formula, space group, system, functional, remark, result
HfTi2C2, R-3m, -, r2SCAN meta-GGA, -, product of resistivity and electron mean free path along the c direction 21.67 10⁻¹⁶ Ω m²
BaAg2Ga3, P6/mmm, -, DFT (PBEsol), -, product of resistivity and electron mean free path along the c direction 12.94 10⁻¹⁶ Ω m²; Poisson's ratio (Hill) 0.290; polycrystalline longitudinal sound velocity 3.813 km s⁻¹; transverse sound velocity vt of the polycrystalline aggregate 2.074 km s⁻¹; Debye temperature from elastic constants 250.6 K
TaNi2B2, I4/mmm, on the lattice of HfNi2B2, DFT (PBEsol), -, product of resistivity and electron mean free path along the c direction 5.443 10⁻¹⁶ Ω m²
Mg2Sc3Cu, P4/mmm, -, DFT (PBEsol), -, product of resistivity and electron mean free path along the c direction 30.18 10⁻¹⁶ Ω m²
Ti4InAl, P-6m2, -, r2SCAN meta-GGA, -, product of resistivity and electron mean free path along the c direction 12.10 10⁻¹⁶ Ω m²
ZrNiP, P63/mmc, -, DFT (PBEsol), -, product of resistivity and electron mean free path along the c direction 9.448 10⁻¹⁶ Ω m²
Ti2Au, I4/mcm, -, r2SCAN meta-GGA, -, product of resistivity and electron mean free path along the c direction 8.141 10⁻¹⁶ Ω m²
Au2ZnGa2, P-3m1, -, DFT (PBEsol), -, product of resistivity and electron mean free path along the c direction 12.04 10⁻¹⁶ Ω m²
Mg3Rh2Cu, P4/mmm, -, r2SCAN meta-GGA, -, product of resistivity and electron mean free path along the c direction 12.13 10⁻¹⁶ Ω m²
Pt2AgZn, P4/mmm, -, r2SCAN meta-GGA, -, product of resistivity and electron mean free path along the c direction 12.26 10⁻¹⁶ Ω m²
MgZrZn, P4/nmm, -, r2SCAN meta-GGA, -, product of resistivity and electron mean free path along the c direction 33.96 10⁻¹⁶ Ω m²
BaZn2AgGe, I4mm, constrained to the BaMg2AgGe lattice, r2SCAN meta-GGA, -, product of resistivity and electron mean free path along the c direction 21.62 10⁻¹⁶ Ω m²
BaCdIn3, I4mm, -, r2SCAN meta-GGA, doubtful, product of resistivity and electron mean free path along the c direction 28.58 10⁻¹⁶ Ω m²
LaCuGe3, I4mm, -, DFT (PBEsol), -, product of resistivity and electron mean free path along the c direction 40.56 10⁻¹⁶ Ω m²
CaZnAgSi2, I-4m2, -, r2SCAN meta-GGA, -, product of resistivity and electron mean free path along the c direction 20.51 10⁻¹⁶ Ω m²
Au2AgInSb, P3m1, -, DFT (PBEsol), -, product of resistivity and electron mean free path along the c direction 14.05 10⁻¹⁶ Ω m²
NbZrAg, I4mm, -, DFT (PBEsol), -, product of resistivity and electron mean free path along the c direction 12.94 10⁻¹⁶ Ω m²
PtAlSi, P4/nmm, constrained to the PtGaSi lattice, r2SCAN meta-GGA, -, product of resistivity and electron mean free path along the c direction 16.67 10⁻¹⁶ Ω m²
YW2Si2C, P4/mmm, -, r2SCAN meta-GGA, -, product of resistivity and electron mean free path along the c direction 17.50 10⁻¹⁶ Ω m²
SrCa2LaNi, P4/mmm, -, r2SCAN meta-GGA, -, product of resistivity and electron mean free path along the c direction 21.30 10⁻¹⁶ Ω m²
GeCu, P63/mmc, -, DFT (PBEsol), -, product of resistivity and electron mean free path along the c direction 8.680 10⁻¹⁶ Ω m²
TaSi2, P4/nmm, constrained to the TaGe2 lattice, DFT (PBEsol), -, product of resistivity and electron mean free path along the c direction 24.19 10⁻¹⁶ Ω m²
CdZn2Ga, P4/mmm, -, r2SCAN meta-GGA, -, product of resistivity and electron mean free path along the c direction 20.50 10⁻¹⁶ Ω m²
Ir2Ni2GeSi, P4mm, -, r2SCAN meta-GGA, -, product of resistivity and electron mean free path along the c direction 10.00 10⁻¹⁶ Ω m²
TaSb2, I4/mmm, constrained to the HfSb2 lattice, DFT (PBEsol), -, product of resistivity and electron mean free path along the c direction 10.11 10⁻¹⁶ Ω m²
SrPt3Si2, P6/mmm, -, DFT (PBEsol), -, product of resistivity and electron mean free path along the c direction 6.707 10⁻¹⁶ Ω m²; Poisson's ratio (Hill) 0.350; polycrystalline longitudinal sound velocity 4.426 km s⁻¹; transverse sound velocity vt of the polycrystalline aggregate 2.124 km s⁻¹; Debye temperature from elastic constants 275.0 K
LaCo2B2, I4/mmm, -, SG4, -, product of resistivity and electron mean free path along the c direction 10.74 10⁻¹⁶ Ω m²
AgAu2InSb2, P-4m2, -, DFT (PBEsol), -, product of resistivity and electron mean free path along the c direction 17.27 10⁻¹⁶ Ω m²
LaCaCu2Ga2, P-3m1, constrained to the SrCaCu2Ga2 lattice, DFT (PBEsol), -, product of resistivity and electron mean free path along the c direction 13.88 10⁻¹⁶ Ω m²
HfVAl, P4/nmm, constrained to the HfVGa lattice, DFT (PBEsol), -, product of resistivity and electron mean free path along the c direction 16.68 10⁻¹⁶ Ω m²
SrAg2Si2, I4/mmm, constrained to the SrAg2Zn2 lattice, r2SCAN meta-GGA, -, product of resistivity and electron mean free path along the c direction 10.61 10⁻¹⁶ Ω m²
CaRu2Sb2, I4/mmm, constrained to the LaRu2Sb2 lattice, DFT (PBEsol), -, product of resistivity and electron mean free path along the c direction 15.70 10⁻¹⁶ Ω m²